Calculated properties

Calculations on Be<sub>Ga</sub>–As<sub>Ga</sub> in ZB gallium arsenide (charge state +1, Cs symmetry) with PBEsol at r2SCAN's lattice yield an average Be–As bond length (4 bonds of the defect Be, 64-site supercell, single k-point) of 2.283 Å.